Formula & Space group & System & Theory & Result \\
\hline
GaVZr & P4/nmm & - & hybrid DFT (HSE06) & N(E) within ~0.2 eV of EF 0.608 states/eV per atom \\
In4AlP4As & Imm2 & - & PET-OMAD-S (machine-learned potential) & heat of formation -0.25 eV atom⁻¹ \\
MoSnGe2 & Pmc21 & - & DFT (PBEsol) & minimum optical phonon frequency ω_min at the Γ point (imaginary modes negative) -31.42 1/cm \\
GaTaY & P4/nmm & lattice fixed to that of ScTaGa & WC & N(E) within ~0.2 eV of EF 0.836 states/eV per atom \\
Ni7Co & Fm-3m & - & DFT (PBEsol) & K0 234 GPa \\
ZnCd3Mg2Se6 & P-4m2 & - & DD-r2SCANH & calculated E_gap 2.76 eV \\
AlNi2Zr2Sb & I-42d & - & hybrid DFT (HSE06) & highest phonon frequency at q = 0 for the cell used in the calculation 331.4 1/cm \\
Bi2CaSrF10 & C2 & - & DFT (PBEsol) & me* 1.40 m₀ \\